DFT results

crystal, symmetry, theory, remark, formation energy [eV per atom]
C15 TiCo2, "Fd-3m, No. 227", RPA@PBEsol, doubtful: it includes the strain energy of another functional's geometry, -0.2